Q: What does r2SCAN+rVV10 give for a random alloy of Pb0.867Rh0.133Se (space group Fm-3m) (remark: The cell didn't keep the structure that is given, since its atoms moved up to 1.2 Å from their sites, so its values are those of a distorted form)?
A: The heat of formation is -0.54 eV per atom.

Q: What does r2SCAN give for V3AsN (space group Cmcm, No. 63)?
A: The heat of formation is -0.86 eV per atom.

Q: What does r2SCAN give for a statistically disordered mixed crystal of LaCuxAl1−xO3 (x = 0.25) (space group R-3c, No. 167)?
A: The heat of formation is -3.26 eV per atom.

Q: What does r2SCAN+U give for PtFeSr2O6 (space group P21/c, No. 14)?
A: The heat of formation is -2.03 eV per atom.

Task: estimate the r2SCAN+rVV10 result for GaOF (space group Pmmn).
Answer: heat of formation -2.44 eV per atom

Q: What does r2SCAN+U give for TiTa2O6 (space group C2/m)?
A: The heat of formation is -3.12 eV per atom.

Q: What does r2SCAN give for GdLa7O12 (space group I212121, No. 24)?
A: The heat of formation is -3.68 eV per atom.

Q: What does r2SCAN give for a statistically disordered mixed crystal of (GdxLa1−x)2CuO4 (x = 0.75) (space group I4/mmm, No. 139)?
A: The heat of formation is -2.87 eV per atom.

Q: What does r2SCAN give for a random alloy of Gd0.5Ho0.5TaO4 (space group P2/c)?
A: The heat of formation is -3.55 eV per atom.

Task: estimate the r2SCAN+U result for Ti8BaO16 (space group P-1, No. 2).
Answer: heat of formation -3.32 eV per atom

Q: What does r2SCAN+rVV10 give for a statistically disordered mixed crystal of InxAl1−xAs (x = 0.489) (space group F-43m, No. 216)?
A: The heat of formation is -0.48 eV per atom.

Task: estimate the r2SCAN+rVV10 result for CsHgGeSe3 (space group C2/m).
Answer: heat of formation -0.65 eV per atom